Calculated properties

| formula | space group | system | method | cleavage energy [J/m²] |
|---|---|---|---|---|
| GaSnTe | No. 166 | two-dimensional (2D) nanosheet, 2 layers | vdW-DF3-opt1 | 0.27 |
| TiMn2S6 | C2/m | sheet, 2 layers | r2SCAN+rVV10 | 0.32 |